With HSE03, we obtain for a (110) slab of hafnium nickel germanide HfNiGe (No. 216) (12.3 Å thick film) an E_vac − E_CBM of 3.9 eV.

With DFT (PBEsol), we obtain for ScCo2Mg (Cmcm) a mean density of states in a window of roughly ±0.4 eV centred on EF of 1.102 states/eV per atom, an isotropic shear modulus μ (Hill approximation) of 60.29 GPa, a VRH-averaged elastic modulus E of 154.4 GPa, a largest normal-mode wavenumber at the simulation cell's Brillouin-zone center of 338.1 cm^-1, a Poisson's ratio (Hill) of 0.281 and a polycrystalline longitudinal sound velocity of 5.932 km s⁻¹.

With r2SCAN meta-GGA, we obtain for a neutral Zn vacancy (next to 3 Sn) in ordered Ba0.5Sr0.5ZnSi0.5Sn0.5 (No. 156) (24-atom host supercell) a mean density of states in a window of roughly ±0.4 eV centred on EF of 0.258 states/eV per atom.

With WC, we obtain for the Ti-V-Mo-Pt compound TiVMoPt (No. 216) a mean density of states in a window of roughly ±0.2 eV centred on EF of 1.160 states/eV per atom and an avg. Fermi velocity vF of 2.415 10⁵ m/s.

Calculations on a (110) slab of Ti-Ni-Ga compound TiNi2Ga (No. 123) (6.4 Å thick film) with r2SCAN meta-GGA (remark: doubtful) yield a mean density of states in a window of roughly ±0.2 eV centred on EF of 0.825 states/eV per atom.

With evGW@r²SCAN, we obtain for BaSrB2F10 (Imm2) a calculated bandgap of 12.1 eV.

Calculations on a neutral O vacancy (next to 1 Ti) in potassium titanium iron oxide K2TiFeO6 (No. 99) (relative to the pure elements, supercell of 40 atoms) with HSE06 hybrid DFT (remark: doubtful: it includes the strain energy of another functional's geometry) yield an energy of formation of -0.1 eV.

With MACE-MPA-0 (machine-learned potential), we obtain for Co replacing Ni (site 3 of 3) in lanthanum nickel phosphide La2Ni3P4 (No. 115) (substituted fraction x = 1/12) an energy of substitution of 0.3 eV.

With r²SCAN+D3(BJ), we obtain for a sheet of In2Sb4Se4Te5 (No. 8) (2-layer stack) a cleavage energy Ecl of 0.3 J/m².

With HSE06 hybrid DFT, we obtain for a (11-20) slab of Th2N2Se (No. 164) (6.0 Å thick film) a calculated smallest direct gap of 2.259 eV.

Calculations on a (100) slab of Rh-Co-Sn compound Rh2CoSn (No. 139) (8.0 Å thick film) with DFT (PBEsol) yield an average nearest-neighbor distance ⟨dNN⟩ of 2.619 angstrom, a slab thickness d between the centres of the outermost atoms of 6.274 angstrom and a shortest interatomic distance of 2.580 angstrom.

Calculations on Cu replacing Cr in barium chromium sulfide BaCrS2 (No. 129) (substituted fraction x = 1/8) with r²SCAN+rVV10 yield an energy of substitution of 0.8 eV.

With DFT (PBEsol), we obtain for ordered Sn0.6Si0.2Ge0.2 (No. 44) a mean density of states in a window of roughly ±0.4 eV centred on EF of 0.104 states/eV per atom and an enthalpy of mixing ΔH_mix from the Imm2 end members Sn3Si2 and Sn3Ge2 of 1.873 meV atom⁻¹.

Calculations on the lanthanum copper oxide La3CuO6 (No. 10) with DFT (PBEsol) yield a formation enthalpy of -2.8 eV per atom.

Calculations on a (010) slab of ordered Cd0.75Zn0.25S0.75Te0.25 (No. 8) (6.2 Å thick film) with DFT (PBEsol) yield a surface formation energy of 0.3 J/m².

Calculations on the yttrium copper carbide YCuC (No. 131) with r2SCAN meta-GGA yield a cell volume per atom of 16 Å³ per atom.

Calculations on ordered Ag2Te0.5Se0.5S2 (No. 8) with PET-OMat-S (machine-learned potential) yield a Debye characteristic temperature from elastic data of 203.4 K.

With r²SCAN+SOC, we obtain for a (101) slab of La-Ag-Al compound La4AgAl (No. 123) (10.9 Å thick film) a work function of 2.5 eV.

Calculations on ZnSnSCl2 (No. 63) with evGW0@r²SCAN yield a calculated bandgap of 3.8 eV.

With MS0, we obtain for a neutral Ti vacancy in Ti-Fe-Ir compound Ti2FeIr (No. 123) (relative to the pure elements, supercell of 32 atoms) (remark: doubtful: it includes the strain energy of another functional's geometry) an energy of formation of 2.9 eV.

With SevenNet-l3i5 (machine-learned potential), we obtain for a neutral Ac vacancy in AcScO3 (R-3c) (40-atom cell, from the pure elements) an energy of formation of 9.7 eV.

Calculations on a (010) slab of La-Ni-Al compound LaNi2Al5 (No. 71) (14.0 Å thick film) with HSE12s+SOC (remark: doubtful: it includes the strain energy of another functional's geometry) yield a surface formation energy of 1.7 J/m².

With DFT (PBEsol), we obtain for a (001) slab of europium nickel silicide EuNiSi2 (No. 63) (6.0 Å thick film) (remark: not the ground state) a surface formation energy of 1.5 J/m².

Calculations on a (11-20) slab of Hf-Ni-Zn-Al compound Hf2Ni4ZnAl (No. 164) (10.1 Å thick film) with r2SCAN meta-GGA yield an average nearest-neighbor distance ⟨dNN⟩ of 2.458 angstrom, a slab thickness d between the centres of the outermost atoms of 8.206 angstrom and a shortest interatomic distance of 2.398 angstrom.